Simulation summary

According to r2SCAN ΔSCF on r2SCAN+rVV10 geometries, a C atom (in C3H10HfNO2; bonded to 3 H and C) of the adsorbed product of the step O-Hf(NEtMe)2(OH)* + H2O → O-Hf(NEtMe)(OH)2* + HNEtMe (earlier: Hf(NEtMe)4 binds at O-H and loses NEtMe as HNEtMe, then H2O replaces the grafted group's NEtMe with OH, releasing HNEtMe) on α-cristobalite SiO2(101) with 4.9 single silanols per nm² (coverage 0.61 per nm²) (remark: not checked against measurements; the product may have lower forms) has a C 1s XPS chemical shift with respect to C bonded to 3 H and one C in gaseous tetrakis(ethylmethylamido)hafnium of 0.19 eV, an initial-state part of the C 1s shift (relative to C bonded to 3 H and C in gaseous Hf(NEtMe)4) of 0.56 eV and a final-state (screening) part of the C 1s shift (relative to C bonded to 3 H and C in gaseous Hf(NEtMe)4) of -0.37 eV.